Computed values

With ωB97M-V/SMD//B3LYP-D4, we obtain for the second intermediate in the aqueous cleavage of the Si-Si bond of Si(SiH3)(OH)2-SiH3 (a cluster model of silicon) by water (helped by F⁻) (3 further explicit waters, etchant at 1 mol/L, associative path; at this point: with the bond broken and a new group on the center) an IAO-derived charge of the silicon center of 1.53 e and a partial charge on the leaving silicon from intrinsic atomic orbital analysis of -0.25 e.
Calculations on the second intermediate in the aqueous cleavage of the Si-Si bond of SiH3-SiH3 (a cluster model of silicon) by F⁻ with NH4⁺ (3 further explicit waters, etchant at 1 mol/L, its parts already together, associative path; at this point: with the bond broken and a new group on the center) with ωB97M-V/SMD//B3LYP-D4 yield an IAO-derived charge of the silicon center of 1.06 e, a partial charge on the leaving silicon from intrinsic atomic orbital analysis of -0.29 e and a WBI of the newly formed Si–F bond of 0.55.